DFT results

r²SCAN gives MnBeSe2 (space group I-42d) (on the lattice of MgBeSe2) a magnetic moment per atom of 1.25 μB/atom.
r²SCAN predicts that UPdSb2 (space group P4/nmm) (+3% biaxial strain in the (001) plane) has a magnetic moment per atom of 0.00 μB/atom.
GGA-PBEsol gives TiCrIrZn (space group No. 216) (parallel (FM) spin order) a magnetic moment per atom of 0.72 μB/atom.
HSE predicts that TlCoF$_{6}$ (space group No. 148) has a magnetic moment per atom of 0.50 μB/atom.
DFT-LDA gives La$_{3}$Co$_{7}$Pd$_{2}$ (space group No. 166) a magnetic moment per atom of 0.60 μB/atom.
HSE12s predicts that Fe$_{2}$Rh$_{8}$Zn$_{2}$SnPb$_{3}$ (space group No. 139) (-1.6% uniaxial deformation along [001]) (remark: doubtful: the cells may be in different spin or electronic states, so their differences needn't come from the stated change) has a magnetic moment per atom of 0.50 μB/atom.
PBE+U predicts that SrPdFeF$_{6}$ (space group No. 163) has a magnetic moment per atom of 0.44 μB/atom.
r²SCAN predicts that Pt4AuNi5 (space group P4/mmm) has a magnetic moment per atom of 0.58 μB/atom.
r²SCAN predicts that RuNi3Cu4 (space group Cmm2) has a magnetic moment per atom of 0.35 μB/atom.
HSE predicts that FeS (iron(II) sulfide) (space group No. 187) (P = 3 GPa) (remark: not the ground state) has a magnetic moment per atom of 1.90 μB/atom.
HSE gives BaMn$_{2}$PBi (space group No. 107) (remark: not the ground state) a magnetic moment per atom of 1.63 μB/atom.
GGA-PBEsol gives LaMnNP (space group No. 129) (ferromagnetic (110) planes stacked antiferromagnetically) a magnetic moment per atom of 0.00 μB/atom.
r²SCAN gives Co$_{4}$PtNi (space group No. 187) a magnetic moment per atom of 1.40 μB/atom.
HSE predicts that GdNbO4 (space group C2/c) (-1% uniaxial strain along [010]) has a magnetic moment per atom of 1.17 μB/atom.
GGA-PBEsol gives Hf5CrMn6 (space group Immm) (remark: doubtful) a magnetic moment per atom of 0.21 μB/atom.
HSE predicts that ZrRu$_{2}$N (space group No. 129) (at the lattice parameters of ZrNb$_{2}$N) has a magnetic moment per atom of 0.24 μB/atom.
vdW-DF-cx+U gives CdMnTe2 (space group Cm) a magnetic moment per atom of 0.00 μB/atom.
HSE predicts that Ru$_{3}$Ni$_{7}$ (space group No. 12) has a magnetic moment per atom of 1.14 μB/atom.
r²SCAN gives Ag$_{2}$MnGaSe$_{4}$ (space group No. 39) a magnetic moment per atom of 0.52 μB/atom.
GGA-PBEsol gives Rh$_{4}$Fe (space group No. 166) (P = 4 GPa) (remark: doubtful) a magnetic moment per atom of 0.51 μB/atom.
HSE predicts that CoAg$_{4}$Cu$_{3}$ (space group No. 6) has a magnetic moment per atom of 0.00 μB/atom.
DFT-LDA predicts that MnNbS$_{4}$ (space group No. 10) (at the lattice parameters of NbWS$_{4}$) has a magnetic moment per atom of 0.31 μB/atom.
r²SCAN predicts that NpAsS (space group No. 129) (ε$_{biax}$ = +1% in the (001) plane) has a magnetic moment per atom of 1.27 μB/atom.
HSE12 predicts that BaCo$_{2}$Si (space group No. 194) (ε$_{biax}$ = -3.6% in the (0001) plane) has a magnetic moment per atom of 0.90 μB/atom.